Simulation summary

Calculations on the (110) surface of CuS (F-43m) with r2SCAN meta-GGA yield a surface energy per unit area of 0.59 J/m^2.

With r2SCAN+rVV10, we obtain for the (100) surface of BaPb3 (Pm-3m) a surface energy per unit area of 0.55 J/m^2.